{"formula": "Zr2Ta3Cr", "sg": "R-3m", "case": "+2.4% uniaxial strain along [1-100]", "xc": "WC", "density of states N(E) averaged over approximately EF ± 0.2 eV [states/eV per atom]": 1.492}
{"formula": "calcium lanthanum titanium phosphide CaLa2TiP4", "sg": "P2/m, monoclinic", "case": "in the CaY2TiP4 lattice", "xc": "SCAN+rVV10", "density of states N(E) averaged over approximately EF ± 0.2 eV [states/eV per atom]": 0.171}
{"formula": "barium niobium phosphide BaNbP2", "sg": "R-3m, rhombohedral", "xc": "HISS", "density of states N(E) averaged over approximately EF ± 0.2 eV [states/eV per atom]": 0.498, "average vF [10⁵ m/s]": 4.806}
{"formula": "barium silver fluoride BaAgF6", "sg": "R-3m, rhombohedral", "xc": "r2SCAN", "density of states N(E) averaged over approximately EF ± 0.2 eV [states/eV per atom]": 0.680}
{"formula": "HfFeSb", "sg": "P63mc", "xc": "HSE06", "density of states N(E) averaged over approximately EF ± 0.2 eV [states/eV per atom]": 0.287, "spin polarization near EF [%]": -23.48, "largest atomic spin magnetic moment [μ_B]": 2.377}
{"formula": "trizinc dinitride", "sg": "Fmmm, orthorhombic", "case": "under uniaxial strain of -1.2% in the [001] direction", "xc": "PBEsol", "remark": "doubtful: it relaxed to a cell whose proportions differ from the given one's by over 8%", "density of states N(E) averaged over approximately EF ± 0.2 eV [states/eV per atom]": 0.086, "ΔE vs. the undeformed cell [meV atom⁻¹]": 1.424, "σ_uniaxial (tensile > 0) [GPa]": -3.385}
{"formula": "titanium tungsten boride TiWB2", "sg": "Amm2, orthorhombic", "xc": "r2SCAN", "density of states N(E) averaged over approximately EF ± 0.2 eV [states/eV per atom]": 0.197}
{"formula": "vanadium gallium carbide V3GaC", "sg": "Pm-3m, cubic", "case": "in the Ti3GaC lattice", "xc": "r2SCAN+SOC", "density of states N(E) averaged over approximately EF ± 0.2 eV [states/eV per atom]": 0.725, "largest atomic spin magnetic moment [μ_B]": 1.458, "largest orbital moment magnitude on any atom [μ_B]": 0.031}
{"formula": "Ti2WCr3 intermetallic", "sg": "P4/mmm, tetragonal", "xc": "r2SCAN", "density of states N(E) averaged over approximately EF ± 0.2 eV [states/eV per atom]": 0.921, "spin polarization near EF [%]": -75.77, "largest atomic spin magnetic moment [μ_B]": 2.333}
{"formula": "ScTa3 intermetallic", "sg": "Fm-3m, cubic", "xc": "sX-LDA", "density of states N(E) averaged over approximately EF ± 0.2 eV [states/eV per atom]": 1.312, "average vF [10⁵ m/s]": 4.709}
{"formula": "VFeCoPt intermetallic", "sg": "Pmmm, orthorhombic", "xc": "PBEsol", "remark": "doubtful", "density of states N(E) averaged over approximately EF ± 0.2 eV [states/eV per atom]": 0.595, "average vF [10⁵ m/s]": 3.213, "spin polarization near EF [%]": -53.74, "isotropic shear modulus μ (Hill approximation) [GPa]": 145.9, "aggregate Young's modulus Y (VRH) [GPa]": 362.0, "largest atomic spin magnetic moment [μ_B]": 2.063}
{"formula": "Hf2ReS3Se3", "sg": "Cm", "case": "+1% biaxial strain in the (001) plane, other dimensions held", "xc": "rVV10", "density of states N(E) averaged over approximately EF ± 0.2 eV [states/eV per atom]": 0.239, "ΔE vs. the undeformed cell [meV atom⁻¹]": 1.454, "average in-plane stress (σxx + σyy)/2 (tensile > 0) [GPa]": 1.033}